{"formula": "alpha-alane (AlH3)", "case": "P = 20 GPa", "xc": "vdW-DF-C09", "hole effective mass (harmonic mean over directions) [m0]": 0.626}
{"formula": "AlGeTaO6", "sg": "P42nm", "case": "+2% uniaxial strain along [001]", "xc": "r2SCAN meta-GGA", "hole effective mass (harmonic mean over directions) [m0]": 1.584, "strain energy E_s [meV atom⁻¹]": 5.068, "axial stress under uniaxial loading (tensile positive) [GPa]": 8.280}
{"formula": "ordered Mg0.5Zn0.5PbTe2", "sg": "I-4", "xc": "r2SCAN meta-GGA", "hole effective mass (harmonic mean over directions) [m0]": 0.606}
{"formula": "AgRbSiH6", "sg": "P312", "xc": "r2SCAN meta-GGA", "hole effective mass (harmonic mean over directions) [m0]": 0.746}
{"formula": "HfPbN2", "sg": "P4/nmm", "xc": "HLE17", "hole effective mass (harmonic mean over directions) [m0]": 0.365}
{"formula": "2H-CuScO2", "sg": "P63/mmc", "case": "-0.75% uniaxial strain parallel to [0001]", "xc": "HLE17", "remark": "doubtful", "hole effective mass (harmonic mean over directions) [m0]": 6.243}
{"formula": "C9H8BrNO2", "sg": "P-1", "case": "P = 4 GPa", "xc": "r2SCAN+D4", "hole effective mass (harmonic mean over directions) [m0]": 0.922}
{"formula": "ordered Cd0.5Hg0.5BeS2", "sg": "I-42m", "xc": "GGA-PBEsol", "hole effective mass (harmonic mean over directions) [m0]": 0.369}
{"formula": "C7H7ClN2S", "sg": "P-1", "case": "P = 2 GPa", "xc": "SCAN+rVV10", "remark": "doubtful", "hole effective mass (harmonic mean over directions) [m0]": 2.534}
{"formula": "LiBSe2", "sg": "I-42d", "case": "[001] axis strained by -1.5%, remaining dimensions unchanged", "xc": "DFT-LDA", "hole effective mass (harmonic mean over directions) [m0]": 0.353, "median optical transition energy E_med [eV]": 5.837, "strain energy E_s [meV atom⁻¹]": 0.992, "axial stress under uniaxial loading (tensile positive) [GPa]": -1.065}
{"formula": "alpha-tetrafluoromethane", "sg": "C2/c", "xc": "r2SCAN+D3(BJ)", "remark": "doubtful: two programs disagree under rVV10", "hole effective mass (harmonic mean over directions) [m0]": 8.468}
{"formula": "As2SO2", "sg": "C2", "case": "+4.5% equibiaxial strain in (001), other strain components zero", "xc": "r2SCAN+D3(BJ)", "hole effective mass (harmonic mean over directions) [m0]": 1.110, "strain energy E_s [meV atom⁻¹]": 17.32, "average in-plane stress (tensile positive) [GPa]": 3.057}
{"formula": "oxygen (O)", "sg": "Pnnm", "xc": "rev-vdW-DF2", "remark": "doubtful", "hole effective mass (harmonic mean over directions) [m0]": 4.604}
{"formula": "KInCl3", "sg": "R3", "xc": "r2SCAN meta-GGA", "hole effective mass (harmonic mean over directions) [m0]": 1.425}
{"formula": "Li4HF3", "sg": "Pm-3m", "case": "-0.75% uniaxial strain along [111]", "xc": "rSCAN", "hole effective mass (harmonic mean over directions) [m0]": 2.136}
{"formula": "Hg2Pb3S5", "sg": "R3m", "xc": "r2SCAN+rVV10", "hole effective mass (harmonic mean over directions) [m0]": 0.867}